First-principles data

[RPBE//rev-vdW-DF2] reaction Mo(CH2CHCH2)Cp(CO)2* + O* → Mo(CH2CHCH)Cp(CO)2* + OH* on Mo(110) precovered with 4.6 O per nm², surface cell area 1.75 nm² (remark: the clean surface's cell may differ in width; it binds differently on the clean surface): transition-state energy relative to that on the clean surface, both referenced to the gas phase = 0.65 eV
[HSE06 on r²SCAN+rVV10 geometries] 6L WSe2 (AbA/BcB/CaC/AbA/CaC/BcB), registry given bottom first, anions in caps (remark: not checked against measurements): valence band edge E_v at the zone centre relative to the vacuum above the top surface = -5.171 eV, proportion of the valence-band-edge state localised in layer 1 from the bottom = 1 %, proportion of the valence-band-edge state localised in layer 2 from the bottom = 8 %, proportion of the valence-band-edge state localised in layer 3 from the bottom = 27 %, proportion of the valence-band-edge state localised in layer 4 from the bottom = 40 %, proportion of the valence-band-edge state localised in layer 5 from the bottom = 21 %
[r2SCAN meta-GGA] beta-Si3N4, pair made of a missing N atom and Hf on the Si site, charge -1, on the N site with 3 Si at 1.73 Å, atom: Si with 3 N at 1.78 to 1.81 Å, 1.7 Å from the defect (remark: the vacancy's electrons may be shared out unevenly): ground-state partial charge on silicon from Bader analysis = 1.88 e, Δq_Bader(Si) relative to the pristine bulk = -1.20 e
[HSE06 hybrid DFT] MgO in Fm-3m, Na on Mg's site next to Na on Mg's site, charge 0, spin 1, about D2h symmetry, nucleus: O with 4 Mg at 2.05 to 2.19 Å and 2 Na at 2.30 Å, with the most spin, mean of 2 alike (remark: HSE06, which gave the structure, may spread the hole too far): N_p↑ − N_p↓ in the atom's PAW sphere = 0.545 electrons
[rev-vdW-DF2] α-cristobalite SiO2(101) with 4.9 single silanols per nm², band of the antisymmetric C-H stretch of CH3 bonded to Si (4 modes per cell) at the reacting site after the step O-H* + SiMe3(NEt2) → O-SiMe2(NEt2)* + CH4, 1.6 nm² cell (remark: not checked against measurements; the product may have lower forms): IR intensity per cell with the field normal to the surface = 12 km/mol
[r²SCAN on HSE06 geometries] monoclinic ZrO2 in #14, pair made of F on the O site and F on the O site, charge +1, spin 1/2, on the O site with 3 Zr at a mean 2.09 Å and the O site with 3 Zr at a mean 2.09 Å, about C1 symmetry, nucleus: Zr with 7 O at 2.07 to 2.27 Å, 3.28 Å from the atom with the most spin (remark: hardly checked against measurements for such a metal; much of the isotropic part may be the PAW potential's error; the isotropic part is numerically unsure by about 3 MHz; the orbital term is left out, and may be large; the isotropic part lacks core polarization; in a test radical the isotropic part was over 25% off the all-electron value): isotropic component of the ⁹¹Zr hyperfine tensor = 21.0 MHz
[G0W0@ωB97X-D3(BJ)//ωB97X-D3(BJ)] gaseous As(OMe), name: methoxoarsenic (remark: not checked against measurements): BE of occupied level 13 (levels counted from the highest, degeneracies grouped) = 31.2 eV
[r2SCAN meta-GGA] SiC in P63mc, O on C's site at the threading edge (a-type) dislocation, 4H polytype, Burgers vector 1/3⟨11-20⟩, line along [0001], glide plane (1-100), lowest core structure found, one defect per 10.1 Å of line (remark: this method missed its lab check in Si; may not be converged with the cell's size; a better reconstructed core would probably bind less): binding energy to the dislocation (positive = attractive) for a mid-gap Fermi level, charge state 0 at the core and +2 in the bulk = 4.82 eV, defect–dislocation binding energy for q = +2, positive for attraction = 3.25 eV, defect–dislocation binding energy for q = +1, positive for attraction = 4.70 eV, defect–dislocation binding energy for q = 0, positive for attraction = 5.87 eV
[r²SCAN molecular dynamics] (111)-oriented copper with 4.6 × 10¹⁴ bromine atoms/cm² added to its bare surface, recoil ejection of CuBr from the surface, whole CuBr group kicked away from the surface along its normal, ligands shared with neighbours included, 9 Cu-Cu and 2 Br-Cu surface bonds, Cu 2.02 Å below the topmost atom, 0.66 nm² slab cell at 0 K, single trajectory, 5.127 eV recoil: outward normal displacement Δz of CuBr at 22.05 fs = 0.560 angstrom, outward normal displacement Δz of CuBr at 43.8 fs = 1.07 angstrom, outward normal displacement Δz of CuBr at 66.62 fs = 1.55 angstrom, outward normal displacement Δz of CuBr at 93.24 fs = 2.03 angstrom, outward normal displacement Δz of CuBr at 128.9 fs = 2.56 angstrom, outward normal displacement Δz of CuBr at 168.9 fs = 3.01 angstrom
[RPBE on rescaled rev-vdW-DF2 geometries] one substitutional Ga at a first-layer N site on TiN(100), relaxed Ga position: off-site (remark: the same calculation in rev-vdW-DF2 missed its lab check on pure metals; run without spin, though it may be magnetic): replacement energy of N by Ga (Ga from GaH3 gas − 3/2 H2, N to NH3 gas − 3/2 H2) = 0.46 eV, E_seg (vs. equivalent site 4.3 Å deep, negative when this site is preferred) = -4.40 eV
[RPBE] boundary diffusion of Ta in hcp Ru along the (11-21)[1-100] symmetric tilt boundary (remark: the same calculation in r2SCAN missed its lab check): energy of substitutional Ta above the most favourable Ta configuration there = 0.00 eV, energy of the Ta_Ru–v_Ru pair above the most favourable Ta configuration there = 1.58 eV
[HSE06 hybrid DFT] O dangling bond (backed by one Si) near the interface of SiO2 on 3C-SiC(001), 3.6 Å deep in a-SiO2, measured from interface 1 (remark: one site in one model; shallow levels aren't counted; its depth differs with its charge): stable charge with the Fermi level at the VBM of 3C-SiC = 0.00 e, stable charge with the Fermi level at the CBM of 3C-SiC = -1 e
[PBE0-D3(BJ)/SMD//B3LYP-D4] splitting of the B(OH)2-OSi(OH)3 cluster (borosilicate glass model) at its B-O linkage by F⁻ in aqueous medium, 4 additional explicit water molecules, 1 M etchant, associative mechanism (remark: this method missed its lab check; the change with temperature is unreliable): log10 k (Eyring, per bond, k in s⁻¹, 80 °C, 1 M etchant) = 3.4
[HSE06-D3(BJ)//r²SCAN+rVV10] amorphous Si2N2O surface bearing 1.7 NH2 groups, 3.4 OH groups and 3.4 NH groups per square nanometer, etch step (*NH)(*O)SiF2 + HCl(g) → (*O)SiClF2···*NH2 (HCl adding across the Si-N back bond; once the site has reacted with 1 HF), before the step, the reacting Si has bonded neighbors F at 1.58 and 1.60 Å, O at 1.62 Å and N at 1.68 Å, simulation cell area 1.18 nm² (remark: r2SCAN+rVV10 missed its lab check on barriers; a higher saddle may lie on the way; a proton is already shared or passed in the adsorbed state; its edge-sharing tetrahedra may be unusually reactive; one patch of a glass that a learned potential made; one site of one small amorphous model; other bonds change too; the saddle covers only a later part of the step; the surface is metastable, as it has a lower form): E_act (adsorbed reactants → TS) = 0.79 eV
[r2SCAN meta-GGA] low-density a-InGaZnO4 model with ρ = 4.75 g·cm⁻³, O atom (neighbours In at 2.00 Å (which has 4 O), In at 2.02 Å (4 O); 1.95 Å from the defect) with the most spin in its sphere at an O vacancy holding one H (charge 0; as H on metal; the missing O was bonded to 3 In; nearest metals In at 2.2 Å, In at 2.3 Å, In at 2.4 Å, Zn at 3.2 Å and In at 3.7 Å) (remark: a learned potential made the glass; it may ionize in a larger cell; this form is never the stable one in HSE06): site-projected s spin magnetisation (PAW sphere) = 0.005 electrons, n_p↑ − n_p↓ within the atomic PAW sphere = 0.182 electrons
[HISS] diamond cubic Si in Fd-3m, Bi on Si's site next to Bi on Si's site, net spin 1 μB at charge +1 and 0 μB at charge 0 (remark: one charge is never the lowest (negative U); it has rearranged away from the named sites; the pair isn't bound at some charges; this method missed its lab check): (1+/0) charge transition level above the VBM = 1.09 eV, (1+/0) charge transition level below the CBM = 0.33 eV
[r²SCAN+rVV10] free-standing rutile (P42/mnm) TiO2(100) slab with 6 cation layers, 2×2 (54 Å²), 1×[O ⟶ 2 Cl] on each face (remark: not checked against measurements): E_surf (mean of both faces, relative to the crystal and free HCl and H2O at 0 K) = 0.9 J/m2, surface reaction energy for HCl on the bare film, per O swapped for 2 Cl with H2O eliminated (negative if downhill) = -0.883 eV, magnitude of the vacuum potential step across the slab = 0.01 eV, change in ionization potential relative to the bare film (from the bulk VBM, averaged over both surfaces) = 0.37 eV
[optB88-vdW on rev-vdW-DF2 geometries] clean Ag(111) single-crystal surface, ordered monolayer of the carboxylic acid C12H24O2 (R-COOH → RCOO* + ½ H2, R = undecyl), 3.97 × 10¹⁴ molecules/cm², 2 per cell (remark: not checked against measurements; noisy by about 0.05 eV): work function of the bare surface = 4.79 eV
[rev-vdW-DF2] aminated monoclinic HfO2(001) covered with bridging NH2 (3.8 per nm²) and bridging OH (3.8 per nm²), band of the Hf-O stretch of O bonded to Hf and Mo (mixed with the skeletal bend at Mo bonded to Cl, N and four O; the lower in wavenumber of 2 such; one mode per cell) at the reacting site after the step N-H* + MoO2Cl2 → N-MoO2Cl* + HCl, cell area 1.1 nm² (remark: not checked against measurements; the product may have lower forms; less sure, as it couples to atoms that were held): IR intensity per cell with the field normal to the surface = 1.6 km/mol
[PBEsol ΔSCF on r²SCAN+rVV10 geometries] bare GaAs (110) substrate, C atom (bonded to 3 H and Si; one of 3 alike) of intact adsorbed SiMe3(NMe2), areal coverage of 0.74 per square nanometer (remark: not checked against measurements): C 1s core-electron binding energy (CEBE) relative to that of C with 3 H and one Si as bonded neighbours in the free Me3SiNMe2 molecule = -0.16 eV
[LAK on r²SCAN geometries] amorphous In-Ga-Zn oxide (In:Ga:Zn = 1:3:6), O atom (bonded to 1 Ga and 3 Zn; 3.36 Å from the defect) at interstitial H (charge -1; as H on metal; nearest metals Zn at 1.6 Å, Zn at 1.7 Å, Zn at 2.8 Å, Zn at 2.8 Å and Ga at 2.9 Å) (remark: such values missed their lab check; a learned potential made the glass; usually not the lowest form at this charge; includes a lasting rearrangement of the glass): ¹⁷O quadrupolar coupling constant C_Q = 1.67 MHz
[collision-limit rate theory on PW6B95-D3(BJ)//ωB97X-D3(BJ)] protonolysis reaction GaF3 + (CH3)3CNH2 → Ga((CH3)3CNH)F2 + HF in the gas phase (remark: the same calculation in ωB97M-V missed its lab check on rates; no saddle was found, and the real rate may be far lower; the pair may be trapped as a complex): upper bound on log10(k_∞/cm³ molecule⁻¹ s⁻¹) at 100 °C = -12.5, upper bound on log10(k_∞/cm³ molecule⁻¹ s⁻¹) at 200 °C = -12.0, upper bound on log10(k_∞/cm³ molecule⁻¹ s⁻¹) at 300 °C = -11.6, upper bound on log10(k_∞/cm³ molecule⁻¹ s⁻¹) at 400 °C = -11.3
[r2SCAN meta-GGA] non-crystalline In-Ga oxide of metal composition In:Ga = 2:1, Ga atom (bonded to 4 O; 2.79 Å from the defect) at an O vacancy (charge +2; the missing O was bonded to 1 In and 2 Ga; nearest metals Ga at 2.1 Å, In at 2.2 Å, Ga at 2.6 Å, Ga at 2.8 Å and In at 3.6 Å) (remark: such values missed their lab check; a learned potential made the glass; includes a lasting rearrangement of the glass; the sign means little, as η is near 1): C_Q (e²qQ/h) of ⁷¹Ga = 20.6 MHz, η_Q = 0.95
[r2SCAN meta-GGA] non-crystalline In-Zn oxide of metal composition In:Zn = 1:5, O atom (bonded to 2 In and 2 Zn; 2.97 Å from the defect) at an O vacancy (charge +2; the missing O was bonded to 4 Zn; nearest metals Zn at 2.2 Å, Zn at 2.2 Å, Zn at 2.3 Å, Zn at 2.6 Å and In at 2.9 Å) (remark: such values missed their lab check; a learned potential made the glass): ¹⁷O quadrupolar coupling constant C_Q = 2.06 MHz, η_Q = 0.70